When a neutral Sn-on-Zr antisite in ZrSnSe4 (C2/m) (36-atom cell, from the pure elements) is calculated with DFT (LDA) (remark: doubtful: it includes the strain energy of another functional's geometry), the E_form is 3.11 eV.